substrate-free ZrO2 film with a thickness of 6 cation layers, cut parallel to the (100) plane of the polar Pca21 crystal, polar axis along c, 1×2 cell, no passivation, 1 Zr replaced by Nb and 1 O replaced by N per 51 Å² cell, dopants in the second cation layer from the surface; r²SCAN on r²SCAN+rVV10 geometries (remark: not checked against measurements); solution energy (taking up monoclinic NbON and giving off monoclinic ZrO2) 0.334 eV per Nb; change on doping in the vacuum-level step (face near the dopants minus far face) -0.15 eV